Calculated properties

Zn3Cd3Se2Te4 (Cm, #8) was studied in DFT (PBEsol), where its formation energy equals -0.43 eV atom⁻¹.
Within DFT (PBEsol), LaPtGe3 (I4mm) (+3% uniaxial strain along [001], other dimensions held) is found to have a lowest ω_opt(Γ) (< 0 if imaginary) of 73.19 cm⁻¹.
MnCo4Fe (P6/mmm, #191) ([0001] axis strained uniaxially by -1.2%) was studied in DFT (PBEsol) (remark: doubtful), where its magnetic moment per atom equals 0.64 Bohr magnetons per atom.
Within MN15-L, Mg2HgBeTe4 (R3m, #160) is found to have a hole conductivity effective mass (directional harmonic mean) of 0.269 m_0.
Within SCAN+rVV10, tellurium(IV) oxide (TeO2) (Pmc21, #26) is found to have a formation energy of -1.15 eV atom⁻¹. Experimentally, TeO2 (P41212) has a formation enthalpy of -322.6 kJ/mol, or -1.115 eV/atom (298 K).
Within DFT (PBEsol), TiCuGaAl (Pmmm) is found to have a lowest ω_opt(Γ) (< 0 if imaginary) of 136.9 cm⁻¹, an electron-phonon coupling strength λ of 0.192 and an electronic MFP λe (T = 300 K) of 12.47 nm.
Within DFT (PBEsol), LaCO3F (P-62m) (+3.6% shear strain between [0001] and [11-20]) (remark: without LO-TO splitting) is found to have a highest optical phonon frequency at Γ of 1451 cm⁻¹.
Within hybrid DFT (HSE06), zinc monosulfide (ZnS) (P63mc, #186) (+1% strain along the [1-100] axis, no transverse cell relaxation) is found to have a mean nearest-neighbour distance of 2.355 Å, a shortest Zn–neighbor distance in the first coordination shell of 2.354 Å and a maximum distance from Zn to its first-shell neighbors of 2.362 Å.